DFT results

IrPdGe (space group P4/nmm), +2% biaxial strain in the (100) plane, other dimensions held / GGA-PBEsol / density of states within about 0.2 eV of the Fermi energy 0.692 states/eV per atom / E(ε) − E(0) 15.47 meV per atom / mean in-plane stress σ_∥ (positive = tensile) 7.758 GPa
Fe4Co2PdNi (space group P4mm), at 2 GPa / r²SCAN / density of states within about 0.2 eV of the Fermi energy 0.613 states/eV per atom / DOS spin polarization near E_F -60.22 % / maximum site-projected spin moment 3.102 μ_B
Ca5Au4Mg (space group P4/mmm), -2.4% uniaxial strain along [001] / HSE (remark: doubtful) / density of states within about 0.2 eV of the Fermi energy 0.469 states/eV per atom
MoRuIrO6 (space group P3m1), -3.6% biaxial strain in the (0001) plane, other dimensions held / LDA / density of states within about 0.2 eV of the Fermi energy 0.431 states/eV per atom / DOS spin polarization near E_F -38.91 % / maximum site-projected spin moment 1.322 μ_B